formula  symmetry  functional  remark  result
Ca₄NSbTe  Cmcm  hybrid DFT (HSE06)  -  theoretical smallest direct gap 1.778 eV
ordered Cs₀.₅K₀.₅MgSb₀.₂₅As₀.₇₅  I4mm  DFT (r2SCAN)  without LO-TO splitting  top optical phonon 314 cm⁻¹